* amorphous SiO2 with 4.1 OH per nm², reaction [C8H17O3P]H* + Hf(NMe2)4 → [C8H17O3P]Hf(NMe2)3* + HNMe2 (Hf(NMe2)4 = tetrakis(dimethylamido)hafnium) at a full inhibitor layer of octylphosphonic acid (bound by OctPO3H2 + OH* → PC8H18O3* + H2O; 4.1 per nm²), 1.45 nm² cell, gas at 10 Pa: transition-state theory on rev-vdW-DF2//r2SCAN+rVV10 (remark: not checked against measurements; a product has no bond to the surface, and might desorb; one patch of a glass that a learned potential made; other bonds change too; the slab has a lower form; with estimated vibrations) log₁₀ of the net reaction rate per surface site (s⁻¹) at 150 °C, side reactions ignored -24.4, log₁₀ of the net reaction rate per surface site (s⁻¹) at 250 °C, side reactions ignored -20.8, log₁₀ of the net reaction rate per surface site (s⁻¹) at 350 °C, side reactions ignored -18.3